First-principles data

crystal & space group & system & functional & remark & result \\
\hline
Al3Sc5 & C2/m & - & r²SCAN & - & a-axis length 6.130 Å; unit-cell edge length b 6.130 Å; length of lattice vector c 9.297 Å \\
Ir3Cr & Pm-3m & substitutional silver on the chromium site, 1 in 8 & r²SCAN & - & a-axis length 3.817 Å; average bond length at the dopant site (12 nearest neighbors) 2.754 Å; relative change in mean atomic volume 0.845 % \\
Cu2LiSbSe4 & I-42m & substitutional tin on the antimony site, 1 in 4 & r²SCAN & - & a-axis length 5.747 Å; length of lattice vector c 11.33 Å; average bond length at the dopant site (4 nearest neighbors) 2.559 Å; relative change in mean atomic volume -0.469 % \\
B2 CdAg & - & substitutional lithium on the silver site, 12.5% Li & r²SCAN & - & a-axis length 3.343 Å; average bond length at the dopant site (8 nearest neighbors) 2.876 Å; relative change in mean atomic volume -0.797 % \\
CdAl11Ni4Pt6Co2 & Cm & - & r²SCAN & not the ground state & a-axis length 7.343 Å; unit-cell edge length b 12.71 Å; length of lattice vector c 7.346 Å \\
LaAu2Ge2 & I4/mmm & Cu substituting for Au, 1 in 10 & r²SCAN & - & a-axis length 4.434 Å; length of lattice vector c 10.50 Å; average bond length at the dopant site (4 nearest neighbors) 2.524 Å; relative change in mean atomic volume -1.399 % \\
InRh4TiMg2 & P4/mmm & substitutional silicon on the indium site, 1 in 4 & r²SCAN & - & a-axis length 4.349 Å; length of lattice vector c 6.224 Å; average bond length at the dopant site (14 nearest neighbors) 2.810 Å; relative change in mean atomic volume -2.030 % \\
In3GaP2As2 & P-4m2 & - & r²SCAN & - & a-axis length 4.160 Å; length of lattice vector c 23.69 Å \\
Ge5Si7 & Pmm2 & - & HSE06 & - & a-axis length 3.915 Å; unit-cell edge length b 3.916 Å; length of lattice vector c 16.57 Å \\
HfZr3NbS10 & P3m1 & Se substituting for S (site 7 of 10), 1 in 30 & r2SCAN+D3(BJ) & - & a-axis length 3.610 Å; length of lattice vector c 29.26 Å; average bond length at the dopant site (3 nearest neighbors) 2.655 Å; relative change in mean atomic volume 0.574 % \\
IrMgO4 & Pnc2 & substitutional sulfur on the oxygen site (next to 2 Ir and 1 Mg), 1 in 16 & r²SCAN & - & a-axis length 5.255 Å; unit-cell edge length b 4.422 Å; length of lattice vector c 5.654 Å; average bond length at the dopant site (3 nearest neighbors) 2.050 Å; relative change in mean atomic volume 3.456 % \\
Pt5Se9Te & P1 & Nb substituting for Pt (site 5 of 5), 1 in 10 & r2SCAN+rVV10 & - & a-axis length 3.738 Å; unit-cell edge length b 6.720 Å; length of lattice vector c 13.89 Å; average bond length at the dopant site (6 nearest neighbors) 2.673 Å; relative change in mean atomic volume 3.830 % \\
CaAgZnSi2 & I-4m2 & - & r²SCAN & - & a-axis length 4.188 Å; length of lattice vector c 10.50 Å \\
TiNb2HfO8 & Imm2 & - & r²SCAN & - & a-axis length 6.741 Å; unit-cell edge length b 6.741 Å; length of lattice vector c 6.175 Å; calculated density 6.393 g/cm³; mean NN distance 2.018 Å; minimum atomic pair distance r_min 1.999 Å \\
Ag3AuBa3 & C2/m & - & r²SCAN & - & a-axis length 12.18 Å; unit-cell edge length b 4.735 Å; length of lattice vector c 17.24 Å; calculated density 6.641 g/cm³; mean NN distance 3.096 Å; conventional unit cell angle β 110.2 deg \\
RhK2Rb2O4 & C2/m & substitutional platinum on the rhodium site, 1 in 4 & r²SCAN & - & a-axis length 9.062 Å; unit-cell edge length b 6.389 Å; length of lattice vector c 6.388 Å; average bond length at the dopant site (4 nearest neighbors) 1.938 Å; relative change in mean atomic volume 0.094 % \\
orthorhombic GeS & - & substitutional silicon on the sulfur site, 12.5% Si & r2SCAN+rVV10 & - & a-axis length 10.93 Å; unit-cell edge length b 3.667 Å; length of lattice vector c 4.055 Å; average bond length at the dopant site (3 nearest neighbors) 2.642 Å; relative change in mean atomic volume -4.807 % \\
ZnBa2Si2O7 & C2/c & - & HSE06 & - & a-axis length 8.451 Å; unit-cell edge length b 10.75 Å; length of lattice vector c 8.465 Å; conventional unit cell angle β 110.9 deg \\
AgCuBiO4 & Imma & - & r²SCAN & - & a-axis length 5.751 Å; unit-cell edge length b 6.546 Å; length of lattice vector c 10.16 Å \\
monoclinic NbGdO4 & - & substitutional rhenium on the niobium site, 1 in 4 & PBEsol & - & a-axis length 6.983 Å; unit-cell edge length b 11.01 Å; length of lattice vector c 5.062 Å; average bond length at the dopant site (4 nearest neighbors) 1.888 Å; relative change in mean atomic volume -0.558 % \\
Ni3Cu2Al5 & Cmmm & - & r²SCAN & - & a-axis length 4.072 Å; unit-cell edge length b 20.42 Å; length of lattice vector c 2.924 Å; calculated density 5.983 g/cm³; mean NN distance 2.469 Å; minimum atomic pair distance r_min 2.451 Å \\
kesterite Cu2ZnGeS4 & I-4 & In substituting for Cu (site 1 of 2), 1 in 8 & r²SCAN & - & a-axis length 5.398 Å; length of lattice vector c 10.66 Å; average bond length at the dopant site (4 nearest neighbors) 2.478 Å; relative change in mean atomic volume 4.814 % \\
Sn2SrCs2S4 & C2/m & substitutional aluminum on the tin site, 1 in 6 & r²SCAN & - & a-axis length 17.72 Å; unit-cell edge length b 4.089 Å; length of lattice vector c 8.837 Å; average bond length at the dopant site (3 nearest neighbors) 2.293 Å; relative change in mean atomic volume -2.778 % \\
Bi2Ba5P & P-1 & substitutional carbon on the phosphorus site, 1 in 4 & r²SCAN & - & a-axis length 8.025 Å; unit-cell edge length b 9.197 Å; length of lattice vector c 10.44 Å; average bond length at the dopant site (6 nearest neighbors) 2.933 Å; relative change in mean atomic volume -1.452 % \\